Computed values

According to G₀W₀@r2SCAN, TiNb2MoO10 (space group P2_1/m) has a quasi-particle gap from single-shot GW of 3.61 eV. According to G₀W₀@r2SCAN, AgZnGaS3 (space group Cm) has a quasi-particle gap from single-shot GW of 2.15 eV. According to G₀W₀@r2SCAN, Zn3BeTe4 (space group P-43m) has a quasi-particle gap from single-shot GW of 3.16 eV. At the G₀W₀@r2SCAN level, RbTaNb2O8 (space group P1) shows a quasi-particle gap from single-shot GW of 4.01 eV. According to G₀W₀@r2SCAN, TlRe2O8 (space group P-1) has a quasi-particle gap from single-shot GW of 4.32 eV. According to G₀W₀@r2SCAN, PbSn3O8 (space group Cmmm) has a quasi-particle gap from single-shot GW of 2.24 eV. According to G₀W₀@r2SCAN, CsLa2PS2 (space group R-3m) has a quasi-particle gap from single-shot GW of 1.25 eV. According to G₀W₀@r2SCAN, Pr2VO4(AsO4) (space group I-4m2) (remark: 4f levels left out) has a quasi-particle gap from single-shot GW of 6.03 eV. According to G₀W₀@r2SCAN, HgF2 (space group P6_3mc) has a quasi-particle gap from single-shot GW of 3.30 eV. According to G₀W₀@r2SCAN, Ba2PCl (space group R-3m) has a quasi-particle gap from single-shot GW of 2.28 eV. At the G₀W₀@r2SCAN level, CaFe2O4-type MgAl2O4 shows a quasi-particle gap from single-shot GW of 8.84 eV. At the G₀W₀@r2SCAN level, WTeO6 (space group R-3) shows a quasi-particle gap from single-shot GW of 3.65 eV.